According to ωB97M-V//ωB97X-D3(BJ), C<sub>3</sub>H<sub>8</sub>⁺ → CH<sub>3</sub>⁺ + C<sub>2</sub>H<sub>5</sub> (gas phase) (parent molecule: propane) (remark: not checked against measurements) has a dissociation energy at 0 K of 2.82 eV. At the r²SCAN+rVV10 level, Ti(OiPr)4 adsorbed on TiN(111), with a full layer of NH in the places of the next N (adsorbed as the whole molecule, 0.68 per square nanometre) (remark: an idealized termination) shows a shortest hydrogen bond (N-H···O, from the surface's H to the acceptor) of 2.14 Å and a largest change in Ti-O bond length on adsorption of 0.013 Å. At the rev-vdW-DF2//r²SCAN+rVV10 level, the reaction Si* + F* + HNMe2(g) → Si(NMe2)* + HF(g) at a top Si atom (originally bonded to 3 N and 1 F) on β-Si<sub>3</sub>N<sub>4</sub>(0001) at a coverage of 6.0 F nm⁻² plus 6.0 NH nm⁻² (surface area of 1.50 nm² per cell) (remark: not checked against measurements) shows a reaction energy of the ligand's uptake of 0.92 eV. According to rev-vdW-DF2//r²SCAN+rVV10, the reaction TiCl4 → TiCl3* + Cl* (with one of the surface's OH pulled off it and onto the Ti, so that the unit has no bond to the surface) on OH-covered Cu<sub>2</sub>O(100) (5.6 bridging OH per nm²), a model for native Cu oxide (A = 1.43 nm² per cell) (remark: r2SCAN+rVV10 missed its lab check on barriers; includes a rearrangement of the surface) has an activation barrier (from the adsorbed state) of 0.03 eV. According to HSE06 on r²SCAN+rVV10 geometries, wurtzite AlN alloyed with Mg and Ti at 8.33% and 8.33% of the cation sites, respectively ((0001) film, equibiaxial strain -2%, one SQS realization, cell contents Al<sub>40</sub>Mg<sub>4</sub>Ti<sub>4</sub>N<sub>48</sub>) (remark: this method missed its lab check) has a calculated band gap (counting any defect levels) of 3.28 eV. At the rev-vdW-DF2 level, an adlayer of atomic F on Si-terminated TaSi2(10-12) (1.53 nm² cell) (remark: not checked against measurements; the surface itself rearranges; at best metastable in rev-vdW-DF2; lies above a mixture of thinner and denser layers in rev-vdW-DF2) shows a mean formation energy per adsorbate (13.8 per nm², against F2(g)) of -3.84 eV. At the RPBE//r²SCAN+rVV10 level, the etch step *RuO2F + *F → RuO2F2(g) (the Ru is an adatom, and takes F from the terrace) on Ru(0001) with 4.0 F per nm² on its terrace (1.01 nm² cell) (remark: not checked against measurements) shows a reaction energy (to the separated products) of 3.32 eV. According to r²SCAN-D4//ωB97X-D3(BJ), an intermediate minimum on the potential energy surface for the gas-phase ligand exchange B(CH<sub>3</sub>)<sub>3</sub> + BH<sub>3</sub> → BH(CH<sub>3</sub>)<sub>2</sub> + BH<sub>2</sub>CH<sub>3</sub> (total spin 0, having both the existing and the new bonds) (remark: not checked against measurements) has an enthalpy at 298 K relative to the separated reactants of -87.5 kJ/mol. At the DD-PBE0 on r²SCAN geometries level, an Sc atom dissolved interstitially in amorphous SiO<sub>2</sub> (q = +2, midgap Fermi level, mean over the most stable site in each supercell) (remark: not checked against measurements; a learned potential made the glass) shows a solution energy (against a free Sc atom) of -4.71 eV. At the PBEsol ΔSCF on r²SCAN+rVV10 geometries level, a surface Hf atom (bonded to 6 O, and to N of the adsorbate; 1.8 Å below the adsorbate-free surface's top heavy atom) beside intact adsorbed N2H4 on surface-hydroxylated m-HfO<sub>2</sub>(-111) (2.3 OH_t and 2.3 OH_br per nm²) (coverage 0.76 × 10¹⁴ cm⁻²) (remark: its lab check passed, but had no case like this; less sure for a transition metal in a compound) shows a core-level Hf 4f7/2 binding-energy shift (relative to the substrate's own line) of 0.06 eV. According to ωB97M-V//ωB97X-D3(BJ), the gas-phase dissociation AsS → As + S (remark: not checked against measurements) has a bond dissociation energy at 0 K of 3.98 eV. According to transition-state theory on rev-vdW-DF2//r²SCAN+rVV10, SiHCl3 adsorbed on amorphous SiO2 with 4.1 OH per nm² (1.45 nm² cell) (remark: not checked against measurements; one patch of a glass that a learned potential made; the slab has a lower form) has a Arrhenius activation energy of molecular desorption (250 °C) of 0.46 eV, a log10 of the rate constant of molecular desorption in s⁻¹ (150 °C) of 10.4, a log10 of the rate constant of molecular desorption in s⁻¹ (250 °C) of 11.5, a log10 of the rate constant of molecular desorption in s⁻¹ (350 °C) of 12.2 and a log10 of the rate constant of molecular desorption in s⁻¹ (450 °C) of 12.7. At the PBEsol on rescaled r²SCAN geometries level, an isolated 3.98 nm thick (0001) slab of MoP [No. 187] (25 atomic layers thick, Mo-terminated top and bottom, current in the [1-100] direction at 300 K) (remark: not checked against measurements) shows a ballistic conductance per width of 31.1 G₀/nm, a ballistic conductance per cross-sectional area of 0.611 ×10¹⁵ S/m², a ratio to the bulk's ballistic conductance per area of 0.986 and a ratio to the bulk's conductivity (at the same constant relaxation time) of 0.740. At the ωB97M-V//ωB97X-D3(BJ) level, the electron-induced heterolytic dissociation CoH(CO)<sub>2</sub> → CoH(CO)⁻ + CO⁺ in the gas phase (remark: not checked against measurements; unsure, as CCSD(T) disagrees; the double hybrid and the other functionals disagree; spin-contaminated) shows a thermochemical threshold energy at 0 K of 13.99 eV. At the RPBE level, adsorbed Ni cluster of size n = 6 on Co(0001) (most favorable lying-down configuration) shows a shortest Ni-Ni distance within the cluster of 2.45 Å, a shortest distance to a surface Co atom of 2.37 Å, a net Bader charge on the cluster of -0.33 e, a net Hirshfeld spin moment on the cluster of 5.1 μB and an adhesion energy against the free cluster frozen in this shape (positive if bound) of 10.43 eV. According to PBEsol ΔSCF on r²SCAN+rVV10 geometries, a C atom (in CH3; bonded to 3 H, and to Si of the surface) of reacted CH2 (turned into CH3 (with H from the slab, on Si)) on Si(100)-(2×1), with one H on each dimer atom (coverage 0.85 per nm²) (remark: other products may be lower) has a core-level C 1s binding energy (from the vacuum level of the adsorbate-free surface, calibrated to one measured line) of 288.78 eV.